Calculated properties

S vacancy near the interface of amorphous HfO2 on single-layer MoS2, 1.5 Å into the monolayer MoS2 from interface 1, at a site bonded to 3 Mo | r2SCAN+rVV10 (remark: one site in one model; a nearby site is lower; a lower state of another sort isn't counted; a broken-symmetry spin state; the same calculation in HSE06 missed its lab check) | 0/-1 transition energy above the valence-band top of single-layer MoS2 1.30 eV
Mo on Al's site near the interface of amorphous Al2O3 on monolayer MoS2, 2.0 Å into the amorphous Al2O3 from interface 1, at a site bonded to 4 O | TASK (remark: one site in one model; one charge is only metastable; includes a wider rearrangement of the stack; the defect moves or rebonds away from this site; not converged with the cell's size; the same calculation in HSE06 missed its lab check) | +2/+1 transition energy above the valence-band top of single-layer MoS2 1.97 eV